First-principles data

According to r2SCAN meta-GGA, WSr3N4 in Pmn21, #31 has a minimum W–N interatomic distance of 1.85 Å and a minimum Sr–N interatomic distance of 2.40 Å.

According to r2SCAN meta-GGA, AuScS2 in R-3m has a minimum Au–S interatomic distance of 2.29 Å and a minimum Sc–S interatomic distance of 2.58 Å.

At the r2SCAN meta-GGA level, Au2CaF8 in I422, #97 shows a minimum Au–F interatomic distance of 1.94 Å and a minimum Ca–F interatomic distance of 2.37 Å.

At the r2SCAN meta-GGA level, CuY3GeSe7 in P63, #173 shows a minimum Cu–Se interatomic distance of 2.34 Å, a minimum Ge–Se interatomic distance of 2.34 Å and a minimum Y–Se interatomic distance of 2.85 Å.

According to r2SCAN meta-GGA, MoRhP in Pnma has a minimum Rh–P interatomic distance of 2.28 Å and a minimum Mo–P interatomic distance of 2.33 Å.

At the r2SCAN meta-GGA level, Ba(AsF6)F in P-1 shows a minimum As–F interatomic distance of 1.73 Å and a minimum Ba–F interatomic distance of 2.54 Å.

According to r2SCAN meta-GGA, PdP2 in C2/c, #15 has a distance between nearest phosphorus atoms of 2.21 Å and a minimum Pd–P interatomic distance of 2.35 Å.

At the r2SCAN+U+rVV10 level, Sr4Mn3O8Cl2 in I4/mmm shows a minimum Mn–O interatomic distance of 1.91 Å, a minimum Sr–O interatomic distance of 2.52 Å and a minimum Sr–Cl interatomic distance of 2.96 Å.

According to r2SCAN meta-GGA, simple cubic BiBaO3 has a minimum Bi–O interatomic distance of 2.18 Å and a minimum Ba–O interatomic distance of 3.09 Å.

At the r2SCAN+rVV10 level, SnCdAg2Se2S2 in C2, #5 shows a minimum Sn–S interatomic distance of 2.43 Å, a minimum Ag–S interatomic distance of 2.50 Å, a minimum Sn–Se interatomic distance of 2.55 Å and a minimum Cd–S interatomic distance of 2.56 Å.

According to r2SCAN meta-GGA, ZnCdHg2S4 in I-42m, #121 has a minimum Zn–S interatomic distance of 2.34 Å, a minimum Cd–S interatomic distance of 2.55 Å and a minimum Hg–S interatomic distance of 2.56 Å.

According to r2SCAN meta-GGA, Ag6SeF12 in R-3 has a minimum Se–F interatomic distance of 1.94 Å and a minimum Ag–F interatomic distance of 2.19 Å.

According to r2SCAN meta-GGA, Ba3InB9O18 in P63/m has a minimum B–O interatomic distance of 1.32 Å, a minimum In–O interatomic distance of 2.17 Å and a minimum Ba–O interatomic distance of 2.70 Å.

According to r2SCAN meta-GGA, Al2Sr2GeO7 in P21, #4 has a minimum Al–O interatomic distance of 1.72 Å, a minimum Ge–O interatomic distance of 1.72 Å and a minimum Sr–O interatomic distance of 2.48 Å.

At the r2SCAN meta-GGA level, Sr3P4O13 in P-1, #2 shows a minimum P–O interatomic distance of 1.49 Å and a minimum Sr–O interatomic distance of 2.49 Å.

According to r2SCAN meta-GGA, Cr3Nb3C in Fd-3m, #227 has a minimum Nb–C interatomic distance of 2.18 Å and a distance between nearest chromium atoms of 2.46 Å.

At the r2SCAN meta-GGA level, SmSF in P4/nmm, #129 shows a minimum Sm–F interatomic distance of 2.49 Å and a minimum Sm–S interatomic distance of 2.87 Å.

According to r2SCAN meta-GGA, Y3Gd5O12 in I212121, #24 has a minimum Y–O interatomic distance of 2.26 Å and a minimum Gd–O interatomic distance of 2.28 Å.

At the r2SCAN meta-GGA level, ScYS3 in Pnma, #62 shows a minimum Sc–S interatomic distance of 2.53 Å and a minimum Y–S interatomic distance of 2.73 Å.

At the r2SCAN meta-GGA level, ZrMnSr2S5 in Cmc21, #36 shows a minimum Mn–S interatomic distance of 2.32 Å, a minimum Zr–S interatomic distance of 2.50 Å and a minimum Sr–S interatomic distance of 2.94 Å.

According to r2SCAN meta-GGA, Ba2ErCu3O6 in P4/mmm has a minimum Cu–O interatomic distance of 1.80 Å, a minimum Er–O interatomic distance of 2.38 Å and a minimum Ba–O interatomic distance of 2.76 Å.

According to r2SCAN meta-GGA, full-Heusler SnMnCu2 has a minimum Cu–Mn interatomic distance of 2.68 Å and a minimum Cu–Sn interatomic distance of 2.68 Å.

According to r2SCAN+rVV10, ThPo2Br2 in C2/m, #12 has a minimum Th–Br interatomic distance of 2.91 Å and a distance between nearest polonium atoms of 3.02 Å.

According to r2SCAN+U, NiCu2O4 in I41/a, #88 has a minimum Cu–O interatomic distance of 1.83 Å and a minimum Ni–O interatomic distance of 2.05 Å.